La<sub>3</sub>InS<sub>6</sub> (space group #18) by r²SCAN -> ν of the strongest IR band 182 cm^-1, IR intensity of the most intense mode 1175 km/mol, infrared intensity sum 5381 km/mol, highest longitudinal-optic (LO) polar mode frequency 370 cm^-1
MgCdZn2O4 (space group I-42m) by r²SCAN (remark: signs depend on the cell's orientation) -> Pockels tensor component r<sub>41</sub> 3.17 pm/V, Pockels tensor component r<sub>63</sub> 3.05 pm/V